{"compound": "Ga₅N₂P₂As", "space_group": "Cm, no. 8", "system": "oxygen-on-nitrogen substitution (O_N) (site 1 of 2), 1 of 6 replaced", "method": "DFT (r2SCAN)", "unit-cell edge length a [Å]": 6.442, "b lattice parameter [Å]": 3.644, "c lattice constant [Å]": 14.95, "mean dopant–neighbour distance over the 4 closest atoms [Å]": 2.311, "atomic volume change ΔΩ/Ω0 [%]": 2.240}
{"compound": "cubic perovskite potassium zinc trifluoride", "system": "gallium-on-zinc substitution (Ga_Zn), Ga doping level: 25%", "method": "DFT (r2SCAN)", "unit-cell edge length a [Å]": 4.093, "mean dopant–neighbour distance over the 6 closest atoms [Å]": 2.059, "atomic volume change ΔΩ/Ω0 [%]": 3.229}
{"compound": "InGa₄P₃As₂", "space_group": "Cm, no. 8", "method": "DFT-PBEsol", "unit-cell edge length a [Å]": 13.16, "b lattice parameter [Å]": 3.957, "c lattice constant [Å]": 9.724, "crystal density [g/cc]": 4.793, "⟨dNN⟩ [Å]": 2.398, "∠(a, c) of the conventional cell [degrees]": 119.4}
{"compound": "InAs (indium monoarsenide)", "system": "(110) thin film, ~11 Å thick", "method": "DFT-PBEsol", "unit-cell edge length a [Å]": 4.304, "b lattice parameter [Å]": 6.087, "⟨dNN⟩ [Å]": 2.622, "thickness excluding van der Waals radii [Å]": 9.110}
{"compound": "Hf₂MoWO₁₀", "space_group": "Cm, no. 8", "method": "DFT (r2SCAN)", "unit-cell edge length a [Å]": 7.818, "b lattice parameter [Å]": 7.539, "c lattice constant [Å]": 7.098}
{"compound": "In2AlAs2Sb", "space_group": "P3m1", "system": "Te substituting for Sb, 1 in 4", "method": "DFT-PBEsol", "unit-cell edge length a [Å]": 4.326, "c lattice constant [Å]": 10.62, "mean dopant–neighbour distance over the 4 closest atoms [Å]": 2.876, "atomic volume change ΔΩ/Ω0 [%]": 1.038}
{"compound": "TiO₂ (titanium(IV) oxide)", "space_group": "P3₁21, no. 152", "method": "DFT-PBEsol", "unit-cell edge length a [Å]": 5.711, "c lattice constant [Å]": 6.276}
{"compound": "SnSi5Ge6", "space_group": "Pm", "system": "C substituting for Ge (site 1 of 6), 1 in 12", "method": "DFT (r2SCAN)", "unit-cell edge length a [Å]": 6.807, "b lattice parameter [Å]": 3.904, "c lattice constant [Å]": 9.601, "mean dopant–neighbour distance over the 4 closest atoms [Å]": 2.063, "atomic volume change ΔΩ/Ω0 [%]": -5.121}
{"compound": "Mo₄S₄SeTe₃", "space_group": "P3m1, no. 156", "method": "r2SCAN+D3(BJ)", "unit-cell edge length a [Å]": 3.314, "c lattice constant [Å]": 26.20}
{"compound": "In₂Ga₃AlN₆", "space_group": "P3m1, no. 156", "system": "carbon-on-nitrogen substitution (C_N) (site 3 of 6), 1 of 24 replaced", "method": "DFT-PBEsol", "unit-cell edge length a [Å]": 3.275, "c lattice constant [Å]": 16.22, "mean dopant–neighbour distance over the 4 closest atoms [Å]": 2.022, "atomic volume change ΔΩ/Ω0 [%]": 0.210}
{"compound": "C54 TiSi2", "space_group": "Fddd", "system": "Ga substituting for Si, 4.17% Ga", "method": "DFT-PBE", "unit-cell edge length a [Å]": 4.816, "b lattice parameter [Å]": 8.277, "c lattice constant [Å]": 8.589, "mean dopant–neighbour distance over the 10 closest atoms [Å]": 2.707, "atomic volume change ΔΩ/Ω0 [%]": 0.689}
{"compound": "Sb₂SeTe₂", "space_group": "R3m, no. 160", "method": "r2SCAN+D3(BJ)", "unit-cell edge length a [Å]": 4.198, "c lattice constant [Å]": 30.06, "crystal density [g/cc]": 6.274, "⟨dNN⟩ [Å]": 2.949, "mean interlayer distance [Å]": 10.02}
{"compound": "ZnSiN₂ (zinc silicon nitride)", "space_group": "R3m, no. 160", "method": "DFT-PBEsol", "unit-cell edge length a [Å]": 3.059, "c lattice constant [Å]": 15.49, "crystal density [g/cc]": 4.822, "⟨dNN⟩ [Å]": 1.779, "closest atom–atom distance [Å]": 1.654}
{"compound": "ZrVS₄", "space_group": "P-6m2, no. 187", "system": "chlorine-on-sulfur substitution (Cl_S) (next to 3 Zr), 1-in-16 doping, with +1% equibiaxial strain parallel to (0001)", "method": "PBE+D3(BJ)", "unit-cell edge length a [Å]": 3.390, "c lattice constant [Å]": 11.71, "mean dopant–neighbour distance over the 3 closest atoms [Å]": 2.637, "atomic volume change ΔΩ/Ω0 [%]": 0.539}
{"compound": "SbIn₂Bi₃", "space_group": "P-6m2, no. 187", "system": "silicon-on-indium substitution (Si_In), 1 of 8 replaced", "method": "DFT-PBE", "unit-cell edge length a [Å]": 4.270, "c lattice constant [Å]": 12.05, "mean dopant–neighbour distance over the 6 closest atoms [Å]": 2.919, "atomic volume change ΔΩ/Ω0 [%]": -2.044}
{"compound": "V₂CP MAX phase", "measured": "a = 3.07, c = 10.91 Å (MAX phase)", "method": "DFT-PBEsol", "unit-cell edge length a [Å]": 3.034, "c lattice constant [Å]": 10.81}
{"compound": "MoWO₆", "space_group": "P4mm, no. 99", "system": "phosphorus-on-oxygen substitution (P_O) (next to 1 W), doped with 4.17% phosphorus and biaxially strained by +1.5% in the (001) plane", "method": "DFT-PBEsol", "unit-cell edge length a [Å]": 5.384, "c lattice constant [Å]": 4.253, "average distance from the impurity site to its closest neighbour [Å]": 2.379, "atomic volume change ΔΩ/Ω0 [%]": 8.547}
{"compound": "CoAg₂Cu", "space_group": "Ama2, no. 40", "method": "DFT-PBEsol", "unit-cell edge length a [Å]": 4.322, "b lattice parameter [Å]": 9.549, "c lattice constant [Å]": 5.404, "crystal density [g/cc]": 10.07, "⟨dNN⟩ [Å]": 2.561, "closest atom–atom distance [Å]": 2.470}
{"compound": "Mg₂CdZn₃O₆", "space_group": "Cm, no. 8", "system": "yttrium-on-magnesium substitution (Y_Mg) (site 2 of 2), 1 of 6 replaced", "method": "DFT (r2SCAN)", "unit-cell edge length a [Å]": 12.13, "b lattice parameter [Å]": 3.351, "c lattice constant [Å]": 7.845, "mean dopant–neighbour distance over the 4 closest atoms [Å]": 2.138, "atomic volume change ΔΩ/Ω0 [%]": 3.203}
{"compound": "MgZn₄O₅", "space_group": "I-4m2, no. 119", "system": "chlorine-on-oxygen substitution (Cl_O) (site 3 of 3), Cl doping level: 10%", "method": "DFT-PBE", "unit-cell edge length a [Å]": 3.359, "c lattice constant [Å]": 23.46, "mean dopant–neighbour distance over the 4 closest atoms [Å]": 2.446, "atomic volume change ΔΩ/Ω0 [%]": 7.229}
{"compound": "CuInSSe", "space_group": "P3m1, no. 156", "method": "DFT-PBE", "unit-cell edge length a [Å]": 4.071, "c lattice constant [Å]": 6.650, "crystal density [g/cc]": 5.034, "⟨dNN⟩ [Å]": 2.431, "closest atom–atom distance [Å]": 2.366}
{"compound": "TiAl (titanium monoaluminide)", "space_group": "Pmmm, no. 47", "system": "cadmium-on-aluminum substitution (Cd_Al) (next to 7 Al and 5 Ti), 1 of 12 replaced", "method": "DFT-PBEsol", "unit-cell edge length a [Å]": 3.038, "b lattice parameter [Å]": 3.798, "c lattice constant [Å]": 8.564, "mean dopant–neighbour distance over the 12 closest atoms [Å]": 2.902, "atomic volume change ΔΩ/Ω0 [%]": 1.151}
{"compound": "HfSiC₂", "space_group": "P3m1, no. 156", "system": "gallium-on-silicon substitution (Ga_Si) (site 1 of 2), 1 of 18 replaced", "method": "DFT (r2SCAN)", "unit-cell edge length a [Å]": 3.316, "c lattice constant [Å]": 11.05, "mean dopant–neighbour distance over the 4 closest atoms [Å]": 2.117, "atomic volume change ΔΩ/Ω0 [%]": 0.441}
{"compound": "Sc₃AlN₄", "space_group": "Pmmm, no. 47", "system": "biaxially strained by +0.75% in the (100) plane ({110} in cubic notation)", "method": "DFT-PBEsol", "unit-cell edge length a [Å]": 3.078, "b lattice parameter [Å]": 4.450, "c lattice constant [Å]": 6.210}